* six-coordinate site of α-AlF₃(01-12), reaction Al* + 3 F* + 2 Hacnac(g) → Al vacancy + AlF(acnac)2(g) + 2 HF(g) (acnac = 4-iminopent-2-en-2-olate) at a top Al atom (originally bonded to 6 F), in-plane supercell area: 1.92 nm2: ωB97M-V//r2SCAN+rVV10 (remark: r2SCAN+rVV10 missed its lab check on which materials etch) overall reaction energy per atom removed 4.63 eV
* fluorinated α-Al₂O₃(0001), θ(F) = 10.2 nm⁻², reaction Al* + 3 F* + 2 CH3SH(g) → Al vacancy + AlF(SCH3)2(g) + 2 HF(g) at a top Al atom (originally bonded to 3 F and 3 O), rebuilt surface, 1.37 nm² simulation cell: rev-vdW-DF2//r2SCAN+rVV10 (remark: r2SCAN+rVV10 missed its lab check on which materials etch; the surface has many rebuilt forms, and lower ones may exist) overall reaction energy per atom removed 5.54 eV
* bulk solid phase of GaF₃ [R-3c], etch reaction GaF3(s) + CO(g) → GaF3(CO)(g): ωB97M-V//r2SCAN+rVV10 (remark: only r2SCAN+rVV10 has a lab check's verdict) overall reaction energy per atom removed 2.24 eV
* HfF₄ surface with (100) orientation, reaction Hf* + 4 F* + 3 iPrOH(g) → Hf vacancy + HfF(OiPr)3(g) + 3 HF(g) at a top Hf atom (originally bonded to 6 F), in-plane supercell area: 1.52 nm2: rev-vdW-DF2//r2SCAN+rVV10 (remark: r2SCAN+rVV10 missed its lab check on which materials etch) overall reaction energy per atom removed 3.83 eV